DFT results

## Eu2HoTaO6 (P21/c)
r2SCAN meta-GGA results
remark: 4f levels left out
formation energy per atom including spin-orbit coupling: -3.461 eV/atom

## Pr2NpO6 (Pnnm)
r2SCAN meta-GGA results
formation energy per atom including spin-orbit coupling: -3.423 eV/atom

## Cs2Tb2NpSe6 (C2/m)
r2SCAN+rVV10 results
remark: 4f levels left out
formation energy per atom including spin-orbit coupling: -1.931 eV/atom

## HoErAc₂O₆ (P2₁/c)
r2SCAN meta-GGA results
remark: 4f levels left out
formation energy per atom including spin-orbit coupling: -3.796 eV/atom

## PmPaSe₄ (C2/m)
r2SCAN+rVV10 results
remark: 4f levels left out
formation energy per atom including spin-orbit coupling: -1.762 eV/atom

## Pm2NpN4 (Pbam)
r2SCAN meta-GGA results
remark: 4f levels left out
formation energy per atom including spin-orbit coupling: -1.669 eV/atom